DFT results

compound & system & functional & remark & XPS chemical shift of Hf 4f7/2 from the substrate component [eV] \\
\hline
clean m-HfO2(001) & surface Hf atom (bonded to 5 O, and to Cl of the adsorbate; 0.8 Å below the adsorbate-free surface's top heavy atom; Hf-O 1.98 to 2.53 Å, Hf-adsorbate Cl 2.57 Å) beside reacted BCl3 (split into BCl2 (on Hf and O) and Cl (on Hf)), areal coverage of 0.95 per square nanometer & HSE06 ΔSCF on r²SCAN+rVV10 geometries & its lab check passed, but had no case like this; the surface is metastable, as it has a lower form; other products may be lower; less sure for a transition metal in a compound & -0.12 \\